Computed values

crystal	space group	case	theory	remark	result
α-germanium selenide	-	ε = +1.5% along [001], all other strain components zero	DFT (LDA)	doubtful: it relaxed to a cell whose proportions differ from the given one's by over 8%	electron effective mass m* 0.17 m_e
Al₂NP	P4/mmm	-	DFT-PBEsol	-	heat of formation -0.28 eV per atom
Ca₂TiSiO₆	P4/mmm	-0.75% axial strain in the [001] direction	DFT-PBE	-	length of lattice vector a 5.267 Å; lattice parameter c 3.784 Å; crystal density 3.988 g/cc; mean nearest-neighbour distance 1.982 Å; minimum first-shell distance around Si 1.775 Å; longest Si–X distance (X = first-shell neighbor) 1.892 Å
ZrAl₈	I4/mmm	-	DFT-PBE	-	crystal density 3.304 g/cc; mean nearest-neighbour distance 2.850 Å; length of lattice vector a 8.762 Å; lattice parameter c 4.021 Å; average of the 12 shortest interatomic distances from the Al site 2.892 Å
HfTiGe₂Si₂	F222	-	DFT-PBEsol	-	electronic density of states near the Fermi level (within about 0.2 eV) 0.340 states/eV per atom
Cd₂ZnS₃	Imm2	-	DFT-PBEsol	-	crystal density 4.692 g/cc; mean nearest-neighbour distance 2.391 Å; length of lattice vector a 3.988 Å; cell length b 12.03 Å; lattice parameter c 5.699 Å; average of the 4 shortest interatomic distances from the S site 2.459 Å
alpha-cristobalite silica	-	-	DFT-PBEsol	-	total energy with respect to the Ama2 structure 1.34 meV/atom
RuMoN₂	R3̄m	pressure: 2 GPa	DFT-PBEsol	-	average volume per atom 9.6 Å³ per atom